Simulation summary

yttrium fluoride (101) (Pnma) on top of tellurium dioxide (110) (P4₁2₁2)
functional: r2SCAN+rVV10
work of separation: 0.503 J m⁻²
minimum atom–atom distance between film and substrate: 2.27 Å
interface dipole potential: 0.642 eV

Fm-3m YSe(100) on I-42m Cu2CdSnTe4(001)
functional: r2SCAN+rVV10
minimum atom–atom distance between film and substrate: 2.77 Å
interface dipole potential: -1.66 eV